Simulation summary

Mo<sub>3</sub>Ti<sub>4</sub> (space group No. 12), (110) surface plane, 8.0 Å film by PBEsol -> E<sub>vac</sub> − E<sub>F</sub> 3.51 eV
A15 Nb3Si (space group Pm-3n), Bi substituting for Si, 1 in 16 by TASK -> electronic density of states near the Fermi level (within about 0.4 eV) 0.932 states/eV per atom
MgSrBaSi<sub>2</sub>O<sub>7</sub> (space group No. 4) by PBEsol (remark: doubtful) -> m<sub>h</sub>* (harmonic average over directions) 4.801 m_e
LiLuSTe (space group P3m1), (11-20) surface, 6.1 Å film by AM05 -> VBM depth below vacuum 4.69 eV
WPdSi (space group Pnma) by r2SCAN (remark: doubtful: it relaxed to a cell whose proportions differ from the given one's by over 8%) -> E<sub>f</sub> -0.18 eV atom⁻¹
Ga<sub>8</sub>Cu<sub>4</sub>Y (space group No. 12), point defect Au<sub>Cu</sub>, 1 in 8 by PBEsol -> electronic density of states near the Fermi level (within about 0.4 eV) 0.297 states/eV per atom
Rh7Pt2 (space group P-31m), (0001) surface, 6.6 Å film by r2SCAN -> E<sub>vac</sub> − E<sub>F</sub> 5.13 eV
Hf2TiCu3Ga3 (space group Amm2) by HSE06 -> E<sub>f</sub> -0.36 eV atom⁻¹
GaCoFe<sub>2</sub> (space group No. 123), neutral point defect Va<sub>Fe</sub>, 32-atom cell, from the pure elements by PBEsol -> formation enthalpy 1.50 eV
Ca<sub>2</sub>SCl<sub>2</sub> (space group No. 166), 2D form, 1 layer by HSE06+D3 -> average nearest-neighbor distance ⟨d<sub>NN</sub>⟩ 2.761 angstrom, distance between the outermost atomic planes 6.120 angstrom, unit-cell parameter a 4.056 angstrom
Bi<sub>2</sub>AlIn (space group No. 122), (110) surface plane, 9.3 Å film by vdW-DF3-opt1 (remark: doubtful: it includes the strain energy of another functional's geometry) -> specific surface energy 0.45 J m⁻²
Mg6Pt5Ag, (001) film, about 14 Å thick ({101} on the underlying tetragonal axes) by HISS -> theoretical band gap 0.00 eV